Computed values

La4Bi3Te in P2/c, monoclinic, +0.5% (100) biaxial strain by DFT-HSE06 -> calculated band gap 0.00 eV